W [Im-3m], relaxed [111] tensile loading at a fixed hydrostatic pressure of 4 GPa, with the pressurized crystal as the stress and strain reference by r2SCAN -> transverse strain ε$_{⊥}$ orthogonal to [1-10] and the load under an applied tensile strain of 30% -7.1 %
amorphous In-Zn oxide (In:Zn = 1:5), O atom (bonded to 2 In and 2 Zn at 1.92 to 2.20 Å), defect-free, quenched sample 1 by r2SCAN with semicore states (remark: such values missed their lab check; a learned potential made the glass) -> oxygen-17 quadrupolar coupling C_Q -2.82 MHz
polar orthorhombic (Pca21) ZrO2 with Ta on 12.5% of the cation sites and N on 6.25% of the anion sites, stress-free, one quasi-random Zr28Ta4O60N4 cell, single domain, axis 1 the long one and 3 along the polarization as counted from fluorite by LDA (remark: not checked against measurements) -> stiffness coefficient C44 87 GPa, stiffness coefficient C55 94 GPa, stiffness coefficient C66 131 GPa
clean (110) surface of RuAl, F atom (bonded to Mo, and to Al of the surface; F-Mo 2.09 Å, F-surface Al 1.85 Å; one of 2 alike) of intact adsorbed MoF6, coverage = 1.00/nm2 by r2SCAN ΔSCF on r2SCAN+rVV10 geometries (remark: its lab check passed, but had no case like this; partly dissociated, with a bond stretched by over 18%; at best metastable, as a reacted form is lower) -> F 1s core-level binding energy relative to E$_{F}$ (calibrated against one experimental peak) 684.79 eV
a free-standing (001) film of 4 cation layers cut from polar orthorhombic (Pca21) Hf0.5Zr0.5O2, polar axis c, Hf and Zr in alternate planes, with 2 H2O taken up on each face per 26 Å² cell, faces named by its polarization as cut by r2SCAN on r2SCAN+rVV10 geometries (remark: not checked against measurements; the film left that phase as it relaxed, and what it became depends on the search) -> surface excess energy per unit area relative to the parent crystal and gaseous H$_{2}$O at 0 K, averaged over both sides -0.201 J/m², ΔE vs. bulk m-phase (P21/c) and free H$_{2}$O at 0 K -27.6 meV per cation
hexagonal La$_{2}$O$_{3}$, Al$_\text{La}$-O$_\text{i}$ associate, most favourable atomic arrangement for each defect charge by HSE06 (remark: not checked against measurements) -> minimum principal component of the elastic dipole tensor, charge state -2, Fermi level at the valence band maximum (positive for expansion) -0.6 eV, intermediate principal value of the elastic dipole tensor (positive = expansive) for charge state -2, Fermi level at the VBM 2.9 eV, largest principal value of the elastic dipole tensor in charge state -2 with the Fermi level at the VBM (positive for lattice expansion) 7.0 eV
Al(acac)(CH$_{3}$)* → Al(CH$_{3}$)* + acac* on the Al/Ni-terminated NiAl(110) surface, acac: acetylacetonate by harmonic transition-state theory on RPBE//rev-vdW-DF2 (remark: DFT didn't follow the whole path) -> log10(k$_{1}$/s⁻¹), forward step, T = 200 °C 1.0, log10(k$_{1}$/s⁻¹), forward step, T = 300 °C 3.0, log10(k$_{1}$/s⁻¹), forward step, T = 400 °C 4.4, log10(k$_{rev}$/s⁻¹) at 300 °C, per site at unit coverages 8.3
Al at the coincidence interface between Ru(0001) and bcc Ta(110), Γ = 1/0.76 atoms/nm², 6:5 interface supercell, twisted by 19.5°, Ta lattice strained 0.2% and -1.8% by r2SCAN (remark: this method missed its lab check; an idealized interface, with no sites tried inside the Ta; the conductor would break within itself first) -> ΔW$_{sep}$ per solute atom (Rice-Wang), solute on the Ru fracture surface, negative for embrittlement -0.76 eV, ΔW$_{sep}$ (solute on the Ru fracture surface) -0.16 J/m²
zirconium oxide (ZrO$_{2}$) [Pca2$_{1}$], point defect Cl$_\text{O}$, lattice site of multiplicity 4 and Wyckoff letter a, bonded to 3 Zr and 1 O, bond lengths averaging 2.23 Å by DD-RSH-CAM (remark: the carriers may be the host's own; this method missed its lab check) -> (+1/-1) thermodynamic transition level above the valence band edge 5.60 eV, (+1/-1) thermodynamic transition level below the conduction band edge 0.86 eV
dissociation of gaseous Hf(NCO)$_{4}$ into Hf(NCO)$_{3}$ and NCO by ωB97M-V//ωB97X-D3(BJ) (remark: not checked against measurements) -> dissociation energy at 0 K 5.53 eV
Mg-doped layered hexagonal ZnO (16.7% of cation sites, layers held flat), in-plane lattice fixed to that of wurtzite (0001) at -3% biaxial strain, one Zn$_{40}$Mg$_{8}$O$_{48}$ special quasirandom structure by HSE06 on r2SCAN+rVV10 geometries (remark: this method missed its lab check) -> theoretical energy band gap (counting any defect levels) 2.75 eV
layer of Br adatoms on the (110) surface of Mo, 1.12 nm² surface supercell by optB88-vdW//rev-vdW-DF2 -> average formation energy per adsorbate with respect to Br$_{2}$ gas, 0.9 adsorbates/nm² -2.80 eV, average formation energy per adsorbate with respect to Br$_{2}$ gas, 1.8 adsorbates/nm² -2.83 eV, average formation energy per adsorbate with respect to Br$_{2}$ gas, 3.6 adsorbates/nm² -2.84 eV, average formation energy per adsorbate with respect to Br$_{2}$ gas, 5.3 adsorbates/nm² -2.78 eV, average formation energy per adsorbate with respect to Br$_{2}$ gas, 6.2 adsorbates/nm² -2.69 eV, average formation energy per adsorbate with respect to Br$_{2}$ gas, 7.1 adsorbates/nm² -2.67 eV